## cubic tungsten zinc oxide (W2ZnO4) [Fd-3m], -1.5% isotropic strain within the (111) plane
HSE06 results
computed band-gap energy: 0.00 eV